Ti2ZrMoSe7Te (space group Pm) by r2SCAN-L (remark: doubtful: it includes the strain energy of another functional's geometry) → ΔH_mix relative to Ti2Zr2Se7Te (Pm) and Ti2Mo2Se7Te (Pm) 32.03 meV atom⁻¹